r2SCAN+rVV10 gives Hg24Mg7RhSe32 (space group P-43m) a ΔEf of -0.47 eV per atom.
DFT-r2SCAN gives Fe2Ni3Al (space group C2/m) a B0 of 183 GPa.
DFT-r2SCAN predicts that NiSiW (space group Pnma) has a net magnetization of 0.00 μB per atom.
r2SCAN+rVV10 gives Ag3BF4Te (space group P-43m) a ΔEf of -1.65 eV per atom.
DFT-r2SCAN predicts that a (10-17)-oriented SbSm2Sn surface (space group R-3m) has a work function of 3.57 eV.
BEEF-vdW predicts that GdO6ScW (space group P321) has a theoretical min. direct gap of 3.12 eV.
DFT-r2SCAN predicts that the (10-10) surface of GeSi (space group P-3m1) has a work function of 4.65 eV.
r2SCAN+rVV10 gives Cu2CdSi2P4 (space group I-4) a net magnetization of 0.00 μB per atom.
r2SCAN+rVV10 predicts that the (0001) surface of HgCd2F6 (space group P3112) has a surface energy of 0.57 J m-2.
r2SCAN+rVV10 gives AlGa2S4 (space group P6_3/mmc) a B0 of 40 GPa.
r2SCAN+rVV10 predicts that ClO3F (space group R3m) has a net magnetization of 0.00 μB per atom.
DFT-HSE06 gives HfN4Zr2 (space group Cmcm) a theoretical min. direct gap of 0.97 eV and a theoretical band-gap energy (incl. SOC) of 0.72 eV.